Al3Sc (space group Pm-3m), Mo migration by the vacancy mechanism, on Al's site, paired with a vacancy of Al | optB86b-vdW on r2SCAN geometries (remark: not checked against measurements; activation energies built on it missed their lab check) | 3D migration barrier: 1.89 eV | energy of the highest solute–vacancy exchange transition state above the lowest-energy solute–vacancy pair: 1.89 eV
gaseous Cr(CO)5(NMe3) | ωB97M-V//PBE0-D3(BJ) | ground-state spin multiplicity: 1
gas-phase oxidative addition of SiH4 to RhCl(CO)2 to form RhH(SiH3)Cl(CO)2 | PBE0-D3(BJ)//ωB97X-D3(BJ) (remark: the same calculation in ωB97M-V missed its lab check on activation energies; a lower saddle may exist) | H(TS) − ΣH(isolated starting reactants) at 298 K for step 2 of 2 on the singlet path: -66.7 kJ mol⁻¹
I atom elimination from AsOI2 upon gas-phase electron capture to leave the AsOI⁻ anion | PBE0-D3(BJ)//ωB97X-D3(BJ) (remark: not checked against measurements) | 0 K thermochemical threshold energy: -1.37 eV
aluminum- and gallium-doped Pca2_1 ZrO2 with the two dopants on 6.25% and 6.25% of the cation sites respectively and 3.12% of the O sites vacant for charge compensation, stress-free, one quasi-random Zr28Al2Ga2O62 cell, lowest unconstrained path found for polarization reversal in 32 formula units | HSE06 on r2SCAN+rVV10 geometries (remark: not checked against measurements; the polar phase is strongly distorted; the saddle is unconfirmed) | ΔE_sw (switching barrier): 69.9 meV per formula unit
orthorhombic CaSi (space group Cmcm, no. 63), carbon interstitial defect | r2SCAN | point-defect relaxation volume from a 192-site supercell calculation: 11.0 Å^3 | shortest defect–Si distance: 1.77 angstrom | Bader net charge of the carbon atom forming the defect: -2.40 e
methyl-terminated amorphous SiO2 with residual OH (2.8 Si-CH3 and 1.4 OH per nm²), a model of SiOCH, H2 adsorbed on a full inhibitor layer of HCOOH (bound by HCOOH + OH* → CHO2* + H2O; 1.4 per nm²), 1.45 nm² cell, gas at 10 Pa | transition-state theory on rev-vdW-DF2//r2SCAN+rVV10 (remark: r2SCAN+rVV10 missed its lab check on layers' densities and losses; one patch of a glass that a learned potential made; the slab may have a lower form) | log10 θ_mol,eq (fractional, non-reactive) at 250 °C: -6.9
amorphous indium gallium zinc oxide with an atomic ratio of In:Ga:Zn = 10:1:1, Ga atom (bonded to 6 O; 3.65 Å from the defect) at an O vacancy (charge 0; the missing O was bonded to 4 In; nearest metals In at 1.7 Å, In at 2.3 Å, In at 2.6 Å, In at 2.7 Å and Ga at 3.4 Å) | r2SCAN (remark: not checked against measurements; a learned potential made the glass; it may ionize in a larger cell; with the core hole its sign may differ) | initial-state Ga 1s core-level shift (CLS) from the mean Ga binding energy in the defect-free film: 0.04 eV | Ga 1s binding energy shift without final-state effects, relative to the same atom in the absence of the defect: 0.14 eV
Langmuir–Hinshelwood step Si2H6* + Cl* → SiH3SiH2* + HCl* on the (111) surface of Rh precovered with 4.0 Cl per nm², 1.01 nm² cell | rev-vdW-DF2 (remark: this method missed its lab check on clean surfaces' barriers; it may split as it lands; the path may rise further; only an estimate, as no saddle converged; further bonds break past the saddle; the top lies below the separated reactants or products) | activation energy relative to the separately adsorbed reactants: -0.03 eV
4H-SiC, oxygen at the carbon position next to phosphorus at the silicon position, 4H polytype, charge +1, Cs symmetry, atom: the defect's O, with 3 Si as neighbours | r2SCAN | ω_E (stiffest axis, all other atoms clamped): 549 cm-1 | Einstein wavenumber along the intermediate principal axis (all other atoms fixed): 532 cm-1 | Einstein wavenumber along the softest principal axis (all other atoms fixed): 434 cm-1
gas-phase reaction AlMe2(hmds) → AlMe2 + hmds, hmds: bis(trimethylsilyl)amido | a collision-limit estimate on PBE0-D3(BJ) (remark: not checked against measurements) | upper-limit estimate of log10(k_∞ / s⁻¹) at T = 200 °C: -29.5 | upper-limit estimate of log10(k_∞ / s⁻¹) at T = 300 °C: -20.8 | upper-limit estimate of log10(k_∞ / s⁻¹) at T = 400 °C: -14.7
pair of neutral F and Mo atoms in vacuum, lowest electronic state found, classical scattering by the repulsive part of the potential, F striking Mo at rest, by laboratory energy | scalar-relativistic r2SCAN (remark: not checked against measurements) | nuclear contribution to the stopping cross section at 120 eV: 88.9 eV Å² | nuclear contribution to the stopping cross section at 359 eV: 162 eV Å² | nuclear contribution to the stopping cross section at 1198 eV: 281 eV Å² | nuclear contribution to the stopping cross section at 3594 eV: 385 eV Å²
amorphous Al2O3 with 7.2 OH/nm², bis(tert-butylimido)bis(dimethylamido)molybdenum adsorbed on a full inhibitor layer of (dimethylamino)trimethylsilane (bound by SiMe3(NMe2) + H* → SiC3H9* + C2H7N; 2.7 per nm²), 1.11 nm² cell | transition-state theory on HSE06-D3(BJ)//r2SCAN+rVV10 (remark: not checked against measurements; crowded by its periodic images; one patch of a glass that a learned potential made; the slab has a lower form; with estimated vibrations) | molecular desorption activation energy from the local Arrhenius slope at 250 °C: 0.89 eV | log10 of the first-order rate constant for molecular desorption in s⁻¹ at 150 °C: 9.1 | log10 of the first-order rate constant for molecular desorption in s⁻¹ at 250 °C: 11.1 | log10 of the first-order rate constant for molecular desorption in s⁻¹ at 350 °C: 12.5
polar o-ZrO2 with 3.12% of the cations replaced by Ba and 1.56% of the O sites left vacant as compensation, (001) film at +2% biaxial strain, one quasi-random Zr31BaO63 cell, uniform polarization reversal with the polar and spacer layers swapping roles | r2SCAN+rVV10 (remark: this method missed its lab check; real films switch at far lower fields) | intrinsic coercive field from the maximum slope of the switching path, forward: 15.1 MV/cm | backward-switching intrinsic E_c, from the steepest gradient of the energy–polarization path: 11.7 MV/cm
GaN, hydrogen interstitial defect, net spin 1 μB at charge 0 and 0 μB at charge -1 | HSE06 (remark: one charge is never the lowest (negative U); such barriers missed their lab check, and real ones can be far lower) | classical electron-capture energy barrier from the crossing of the configuration-coordinate curves, initial charge 0: 0.00 eV | Marcus activation energy for electron capture by the defect in charge state 0: 0.01 eV | classical hole capture barrier at charge -1 from the configuration coordinate diagram: 0.65 eV | non-radiative hole-capture barrier by Marcus theory, starting from charge state -1: 0.28 eV
gas-phase reaction HfCl3(OAc) → HfCl3 + OAc | PBE0-D3(BJ) (remark: not checked against measurements) | bond dissociation enthalpy, ΔH_298: 522.1 kJ mol⁻¹ | ΔS(298 K, 1 bar) for the reaction: 182 J/(mol K)
bond scission in MoO(OH)Br2* yielding MoO2Br2* + H* on hexagonal MoSi2(10-11) terminated by Si atoms | RPBE//rev-vdW-DF2 | forward activation barrier from the adsorbed reactant: 0.78 eV
amorphous InGaZnO4 generated with a cooling rate of 270 K/ps, O atom (bonded to 1 In, 1 Ga and 2 Zn; 3.85 Å from the defect) at interstitial H (charge +1; as a hydroxyl; nearest metals Ga at 2.3 Å, Zn at 2.5 Å, Zn at 2.7 Å, In at 2.8 Å and In at 3.5 Å) | r2SCAN (remark: such values missed their lab check; a learned potential made the glass; includes a lasting rearrangement of the glass) | electric quadrupole coupling constant C_Q of the O-17 nucleus: -2.28 MHz | quadrupole asymmetry parameter η: 0.81
the reaction NH2* → NH* + H* on Al/Ir-terminated IrAl(110) | harmonic transition-state theory on rev-vdW-DF2 (remark: this method missed its lab check on barriers) | log₁₀ of the forward rate constant k_f (s⁻¹) at 200 °C: 4.5 | log₁₀ of the forward rate constant k_f (s⁻¹) at 300 °C: 6.0 | log₁₀ of the forward rate constant k_f (s⁻¹) at 400 °C: 7.1 | lg(k_rev/s⁻¹) at 300 °C, site-normalised, unit coverages: 2.4
hexagonal BN, carbon at the boron position, at the measured lattice, charge 0, spin 1/2, about C3v symmetry, nucleus: B with 3 N at 1.44 to 1.45 Å, 4.33 Å from the atom with the most spin, mean of 3 alike | HSE06 | boron-11 quadrupole coupling constant (QCC): 3.68 MHz | η: 0.01 | site spin magnetisation (Voronoi-cell integration): 0.007 electrons | p-orbital spin population in the atom's PAW sphere: 0.004 electrons
Si, titanium interstitial defect, charge +1, 3 unpaired electrons | r2SCAN | diagonal element of the isotropic on-site force-constant matrix of Ti: 12.1 eV/Å²
cubic Y2O3, oxygen-site vacancy next to an oxygen-site vacancy, charge +1, spin 1/2, about C2 symmetry, nucleus: Y with 5 O at 2.18 to 2.30 Å, 3.62 Å from the atom with the most spin, mean of 2 alike | r2SCAN on HSE06 geometries (remark: hardly checked against measurements for such a metal; the orbital term is left out, and may be large; the isotropic part lacks core polarization) | ⁸⁹Y isotropic hyperfine coupling constant: -28.0 MHz | Y-89 axial HFCC b (A∥ = a_iso + 2b): -5.33 MHz
Σ99 (7 7 10)[1-10] symmetric tilt grain boundary in bcc W | LAK + Landauer transport (remark: the same calculation in r2SCAN missed its lab check) | RA product: 1.48 fΩ m² | mean electron reflectance: 52.1 % | Landauer–Büttiker conductance per unit area: 0.3511 ×10¹⁵ S/m²
H atom transfer from adsorbed C2H5 to the Si-terminated Mo5Si3(110) surface, leaving CH3CH* | optB88-vdW//rev-vdW-DF2 (remark: not checked against measurements) | surface reaction energy ΔE, each adsorbate in its own cell: -0.06 eV
*CH3C(O)CH2O + *O → *CH2C(O)CH2O + *OH on Cu(111) | rev-vdW-DF2 (remark: not checked against measurements) | surface reaction energy ΔE, each adsorbate in its own cell: -0.09 eV
W-terminated WC-type WC(0001) / hcp Ru(0001) junction, listed from the bottom up, matched at 13:16 surface cells, strained by up to 1.5%, each crystal's close-packed rows turned from the last one's by 14° | PBEsol+SOC + Landauer transport (remark: the same calculation in r2SCAN missed its lab check on sharp joins of pure metals; an idealized interface) | RA product: 5.08 fΩ m² | average electron backscattering probability at the interface for incidence from the lower WC: 40.1 % | electron reflection coefficient R (mean), top Ru side incidence: 92.3 % | Landauer–Büttiker conductance per unit area: 0.1303 ×10¹⁵ S/m²
single Ge_Al defect 5.7 Å beneath the Al-terminated NiAl(100) surface | rev-vdW-DF2 | vertical position of Ge above the clean surface's outermost atoms: -5.73 angstrom | Ge off-centering distance: 0.00 angstrom | nearest-neighbor Ge–Ni distance: 2.46 angstrom | nearest-neighbor Ge–Al distance: 2.88 angstrom | net Bader charge of Ge: -0.06 e | maximum relaxation distance of any host atom: 0.03 angstrom
amorphous In-Ga-O with In:Ga = 3:1, O atom (bonded to 2 In and 1 Ga; 3.64 Å from the defect) at interstitial H (charge +1; as a hydroxyl; nearest metals Ga at 2.4 Å, In at 2.5 Å, Ga at 2.5 Å, In at 2.6 Å and In at 3.3 Å) | r2SCAN (remark: such values missed their lab check; a learned potential made the glass) | electric quadrupole coupling constant C_Q of the O-17 nucleus: 6.25 MHz | quadrupole asymmetry parameter η: 0.16
Ge, lanthanum at a substitutional site | r2SCAN with HSE06 band edges (remark: an unsure finite-size correction; not converged with the cell's size; spin-orbit coupling matters here, and is left out; less sure for a partly filled d or f shell; a charge may not be stable; this method missed its lab check) | ε(+/0) − E_v: 0.40 eV | E_c − ε(+/0): 0.36 eV | ε(0/-) − E_v: 0.41 eV | E_c − ε(0/-): 0.35 eV
pair of neutral B and Mo atoms in vacuum, lowest electronic state found, relative to the separate atoms | scalar-relativistic LDA (remark: not checked against measurements) | pair potential V(r) at r = 0.9 Å: 53.88 eV | pair potential V(r) at r = 1 Å: 30.65 eV | pair potential V(r) at r = 1.1 Å: 16.85 eV | pair potential V(r) at r = 1.2 Å: 8.514 eV | pair potential V(r) at r = 1.3 Å: 3.049 eV | pair potential V(r) at r = 1.4 Å: -0.204 eV
monoclinic HfO2 (space group P21/c), Zr on Hf's site next to interstitial H, net spin 0 μB at charge +1 and 1 μB at charge 0 | HISS (remark: one charge is never the lowest (negative U)) | mass-weighted lattice relaxation ΔQ between the +1 and 0 charge states: 1.80 amu^½ Å | maximum atomic displacement between charge states +1 and 0: 0.17 angstrom
bare Ru(0001) slab, reaction Hf(NMe2)4 → C8H23HfN4* + H* (by C-H scission; Hf(NMe2)4 = tetrakis(dimethylamido)hafnium) at a full inhibitor layer of hexamethyldisilazane (bound by SiMe3(NHSiMe3) → Si2C6H18N* + ½ H2; 1.9 per nm²), less one molecule per cell,, 1.57 nm² cell | r2SCAN+rVV10 (remark: not checked against measurements; other bonds change too) | E_TS relative to the separated reactants: -2.25 eV | ΔE_TS, inhibited minus uninhibited surface, each at its best site: 1.32 eV | final-state energy with products adsorbed, relative to reactants at infinite separation: -3.15 eV